We ran PBEsol ΔSCF on r2SCAN geometries on a Hf atom (bonded to 6 O at 1.98 to 2.69 Å and 1 F at 2.13 Å; bonded to the added F; 3.0 Å into the monoclinic HfO2(010) from the electrode's outer plane) at interstitial F (1.9 Å into the monoclinic HfO2(010) from the electrode's outer plane) in a stack of monoclinic HfO2(010) with platinum(111) top and bottom electrodes (remark: atoms' shifts narrowly missed their lab check; one small model of the interface; the frozen core made Hf's shifts 21% too large in test molecules) and found that its Hf 4f chemical shift relative to the same atom in the absence of the defect is 0.10 eV, its ΔE_B^initial(Hf 4f) vs. the same atom without the defect is -0.08 eV and its final-state (screening) contribution to the Hf 4f binding energy shift relative to the same atom in the defect-free structure is 0.18 eV.